First-principles data

r2SCAN+rVV10 run on CdZrO3 in Pnma, No. 62 finished: density = 6.67 g/cm³, energy above competing phases = 43 meV/atom, cohesive energy = 5.93 eV/atom
r2SCAN run on orthorhombic LaYO3 in Pnma finished: density = 6.00 g/cm³, energy above competing phases = 16 meV/atom, cohesive energy = 7.08 eV/atom
r2SCAN+rVV10 run on Al4Te3SBr4 in P1, No. 1 finished: density = 3.68 g/cm³, energy above competing phases = 31 meV/atom, cohesive energy = 3.56 eV/atom
r2SCAN run on Li2CrO4 in R-3 finished: density = 2.48 g/cm³, energy above competing phases = -101 meV/atom, cohesive energy = 4.71 eV/atom; vs measured: density = 2.426 g/cm³ (phenacite structure)